Calculated properties

an O vacancy near the interface of orthorhombic HfO2(100) on amorphous SiO2, 5.8 Å into the orthorhombic HfO2 from interface 1, total charge 0, reaction: among the atoms of the O vacancy + H2, a step that breaks Hf-H and forms Hf-H and Hf-H by RPBE (remark: one path at one site in one model; the start was held apart, and is no minimum; not checked against measurements) -> energy of the reaction-path starting point relative to the neutral site and H₂ at infinite separation -0.01 eV
wurtzite gallium nitride, Cd_Ga–Mn_Ga center, charge 0, spin 3/2, about Cs symmetry, nucleus: N with 1 Mn at 1.79 Å, 2 Ga at 1.96 Å and 1 Cd at 2.26 Å, 1.79 Å from the atom with the most spin by HSE -> l = 1 component of the spin population in the atom's PAW sphere -0.105 electrons
a Ge vacancy near the interface of GeO2 on Ge(001), 5.1 Å into the Ge from interface 1, at a site bonded to 4 Ge by HSE (remark: one site in one model; not converged with the cell's size; this method missed its lab check) -> optical (vertical) transition level ε_opt(-1→-2) above the valence band edge of Ge 0.41 eV, ionic relaxation energy in charge state -2 after a vertical transition from charge state -1 0.18 eV, optical (vertical) transition level ε_opt(-2→-1) above the valence band edge of Ge 0.09 eV, ionic relaxation energy in charge state -1 after a vertical transition from charge state -2 0.14 eV, mass-weighted displacement ΔQ between charge states -1 and -2 4.3 amu^½ Å
gas-phase dissociation Sn(nBu)Cl2 → SnCl2 + nBu by CCSD(T)//ωB97X-D3(BJ) (remark: not checked against measurements) -> bond strength (BDE, 0 K) 0.90 eV
3C-silicon carbide [F4̄3m], Ru_Si center, overall spin moment 1 μB when the defect charge is +1, 0 μB when it is 0 by r²SCAN (remark: this method missed its lab check) -> transition level ε(0/1+) measured from the VBM 0.55 eV, transition level ε(0/1+) measured down from the CBM 1.17 eV
V_Zn decorated with H near the a-HfO₂/a-InGaZn₄O₇ interface, in the amorphous InGaZn₄O₇, 2.2 Å away from interface 1 by HSE (remark: one site in one model; the defect moves or rebonds away from this site; includes a wider rearrangement of the stack; a lower state of another sort isn't counted; the passivant doesn't stay bonded at the defect; not checked against measurements) -> Eb(H) at constant q = +1 (vs. free H atom, Eb > 0 means bound) 4.19 eV
cubic ordered Ga₀.₇₅Al₀.₂₅P [P4̄3m], Ir_Ga center, ordered alloy by HSE (remark: spin-orbit coupling matters here, and is left out; less sure for a partly filled d or f shell; a charge may not be stable; a lower state may be missing) -> transition level ε(1+/2+) measured from the VBM 0.17 eV, transition level ε(1+/2+) measured down from the CBM 2.12 eV
HF/H₃O⁺ cleavage of the Si-O bond in Si(CH₂OH)(OH)₂-OSiH₃, a cluster model of a low-k film or silane monolayer, in aqueous solution, 1 M pre-complexed etchant, +3 explicit H2O, associative route by r²SCAN-D4/SMD//B3LYP-D4 (remark: this method missed its lab check; in ωB97M-V/SMD it lies below a neighboring minimum, so is no barrier from that side) -> ΔG of TS2 vs. separated reactants (H transfer, 25 °C) 31.3 kJ mol⁻¹, relative Gibbs energy of TS3 (Si-O scission, 25 °C, separated reactants = 0) 25.3 kJ mol⁻¹
Pt(111) (clean surface), Al atom (in C4H10AlO; bonded to O and C, and to 2 Pt of the surface) of the adsorbed product of the step AlMe2(OiPr) → AlMe(OiPr)* + Me*, adsorption density 0.94 nm⁻² by PBEsol ΔSCF on r²SCAN+rVV10 geometries (remark: its lab check passed, but had no case like this; the program warned about the relaxation's electronic state; its calibration, in a metal, may not carry over; the product may have lower forms) -> BE(Al 2p3/2) relative to the Fermi edge with single-line experimental calibration 72.41 eV
amorphous InGaZnO_x (In/Ga/Zn molar ratio 2/3/1), In atom (bonded to 5 O; 3.35 Å from the defect) at interstitial H (charge +1; as a hydroxyl; nearest metals Ga at 2.5 Å, In at 2.6 Å, In at 2.6 Å, In at 2.8 Å and Zn at 3.2 Å) by r²SCAN (remark: such values missed their lab check, which had only other elements; a learned potential made the glass; includes a lasting rearrangement of the glass) -> ¹¹⁵In C_Q 258 MHz, EFG asymmetry parameter η 0.65
the reaction CH3CH2I* → C2H5* + I* on Ru(0001) precovered with 1.3 dmbd per nm², 1.59 nm² cell, dmbd: 2,3-dimethylbutadiene by RPBE//rev-vdW-DF2 (remark: the clean surface's cell may differ in width; further bonds break past the saddle) -> ΔEa,app (covered − clean), with gas-phase reference states 0.25 eV
porous organosilicate glass (SiCOH) with two methyl groups to three Si (modelled as Si27C18O45H54), reaction Si-CH3 + CH3OH → Si-OCH3 + CH4 of one molecule with one Si-CH3 bond, mean over 3 typical bonds by r²SCAN on r²SCAN+rVV10 geometries (remark: barely checked against measurements; the glass is a bond-switching model; probably about 0.2 eV too low, to judge by coupled cluster on molecules) -> relative TS energy ΔETS (w.r.t. the gas-phase reactant and guest-free glass) 1.87 eV, energy barrier relative to the most stable pre-reaction complex at the bond 2.15 eV